DFT results

r2SCAN run on tetragonal (P42/nmc) ZrO2 doped with 6.25 at.% Si (cation basis), on a (111) polar-phase template at +1% epitaxial strain, in its own energetically favored orientation, one Zr30Si2O64 quasirandom configuration (remark: not checked against measurements; the tetragonal cell is distorted, and is tetragonal only on average) finished: one third of the trace of the optical dielectric tensor = 4.92
HSE06 run on tetragonal (P42/nmc) ZrO2 doped with 3.12 at.% Ti (cation basis), unstressed, disorder represented by a single Zr31TiO64 quasirandom cell (remark: not checked against measurements) finished: one third of the trace of the optical dielectric tensor = 4.76
r2SCAN+rVV10 run on dual cation-doped m-HfO2 (P21/c) with Y on 6.25% and Ti on 3.12% of cation sites and charge-compensating vacancies on 1.56% of O sites, unstressed, disorder represented by a single Hf29Y2TiO63 quasirandom cell (remark: not checked against measurements) finished: one third of the trace of the optical dielectric tensor = 4.56
LDA run on Zr-substituted Pca2₁ HfO2, 50% of cation sites, unstressed, disorder represented by a single Hf16Zr16O64 quasirandom cell (remark: not checked against measurements) finished: one third of the trace of the optical dielectric tensor = 5.33
LDA run on P42/nmc tetragonal Hf0.5Zr0.5O2, Eu on 18.8% of cation sites, compensating O vacancies on 4.69% of O sites, unstressed, disorder represented by a single Hf13Zr13Eu6O61 quasirandom cell (remark: not checked against measurements; the tetragonal cell is distorted, and is tetragonal only on average; nearer to cubic than to tetragonal) finished: one third of the trace of the optical dielectric tensor = 5.19
r2SCAN run on polar orthorhombic (Pca21) Hf0.5Zr0.5O2 with Cd on 9.38% of the cation sites and compensating vacancies on 4.69% of the O sites, unstressed, disorder represented by a single Zr15Hf14Cd3O61 quasirandom cell (remark: not checked against measurements; the polar phase is strongly distorted; a more distorted form of the stress-free polar phase is lower) finished: one third of the trace of the optical dielectric tensor = 4.77
r2SCAN+rVV10 run on monoclinic ZrO2, space group P21/c, doped with iron (12.5% of cation sites) and containing 3.12% compensating oxygen vacancies, unstressed, disorder represented by a single Zr28Fe4O62 quasirandom cell (remark: not checked against measurements) finished: one third of the trace of the optical dielectric tensor = 5.06
r2SCAN+rVV10 run on polar orthorhombic (Pca21) Hf0.5Zr0.5O2 with Mn on 6.25% of the cation sites and compensating vacancies on 3.12% of the O sites, unstressed, disorder represented by a single Hf15Zr15Mn2O62 quasirandom cell (remark: not checked against measurements) finished: one third of the trace of the optical dielectric tensor = 4.86